First-principles data

Crystal; Symmetry; Case; Method; Remark; Result
Fm-3m Ag(110) on Fm-3m Rb2SnCl6(110); -; -; r2SCAN+rVV10; -; "shortest distance across 2.56 Å; interface dipole -0.337 eV"
junction between In₀.₈₁₂₅Ga₀.₁₈₇₅As₀.₉₃₇₅P₀.₀₆₂₅ and In₀.₆₈₇₅Ga₀.₃₁₂₅As₀.₅P₀.₅, strained to InP (001); -; -; HSE06 + SOC; -; "electron barrier from the first layer into the second 0.248 eV; hole barrier from the first layer into the second 0.222 eV; calculated first layer's gap 0.475 eV; calculated second layer's gap 0.945 eV"
P2₁/c HfO₂(111̄) grown on I4/mmm Ca₄Sb₂O(001); -; -; r2SCAN+rVV10 with HSE06 band edges; -; "valence offset (film less substrate) -4.27 eV; conduction offset (film less substrate) 0.0356 eV"
P4/mbm Hf₃Si₂(100) deposited on I4̄2m Cu₂CdSiTe₄(110); -; -; r2SCAN+rVV10 with HSE06 band edges; this method failed a lab check: a barrier's change between two metals on one substrate; "electron barrier 0.650 eV; hole barrier 0.490 eV"
Im3̄m K(100)/Pnma Ni₃B(011) interface, coincidence cell 2; -; -; r2SCAN+rVV10; -; "work of separation 1.39 J/m²; shortest distance across 2.99 Å; contact potential -2.63 eV"
Fm3̄m ThN(100)/P4̄m2 InGaAs₂(001) [zincblende (100)] interface; -; -; r2SCAN+rVV10; this method failed a lab check: work of separation; work of separation 1.66 J/m²
Fm3̄m ScSe(100)/Fm3̄m Pt(100) interface; -; -; r2SCAN+rVV10; -; "work of separation 3.75 J/m²; shortest distance across 2.76 Å; contact potential -2.86 eV"
P6₃/mmc Na₃Sb(101̄0) grown on C2/c Y₂SiO₅(111̄); -; -; r2SCAN+rVV10 with HSE06 band edges; -; "valence offset (film less substrate) 4.10 eV; conduction offset (film less substrate) -1.57 eV"
I4/mmm Bi₂O₂Te(103) grown on Pm3̄m BaSnO₃(110); -; -; r2SCAN+rVV10 with HSE06 band edges; -; "valence offset (film less substrate) 2.22 eV; conduction offset (film less substrate) -0.161 eV"
Ti3AlC2; P63/mmc; -; r2SCAN+rVV10; -; net magnetic moment 0.0 μB/atom
Im3̄m W(111)/R3̄m Sb(0001) interface; -; -; r2SCAN+rVV10; -; "work of separation 2.76 J/m²; shortest distance across 2.75 Å; contact potential 0.0508 eV"
1L MoSSe (S side down) on an Au(111) electrode; -; -; r2SCAN+rVV10 with HSE06 band edges; this method failed a lab check: a barrier's change between two contacts, against spectra; "electron barrier 0.450 eV; hole barrier 1.50 eV"
R3̄m NaInSe₂(101̄4) grown on P4̄m2 AlGaAs₂(100) [zincblende (110)], coincidence cell 4; -; -; r2SCAN+rVV10 with HSE06 band edges; -; "valence offset (film less substrate) -1.65 eV; conduction offset (film less substrate) -1.62 eV"
P6₃/mmc CaIn₂P₂(0001)/I4₁/amd LuVO₄(100) interface; -; -; r2SCAN+rVV10; -; "work of separation 0.813 J/m²; shortest distance across 2.12 Å; interface dipole -1.02 eV"
Ti₂B; I4/mcm; -; r2SCAN; -; "shear modulus 99 GPa; Young's modulus 249 GPa"
GaAl₂N₃; Cm; (101)-oriented surface; r2SCAN+rVV10; -; surface energy 2.4 J/m2